Computed values

When Sr4IrRu (P4/mmm, No. 123) is calculated with RPA@r²SCAN (remark: doubtful: the cell and its end members may not have kept one structure), the energy of mixing from Sr2Ir and Sr2Ru in the Fm-3m structure is 10.31 meV/atom.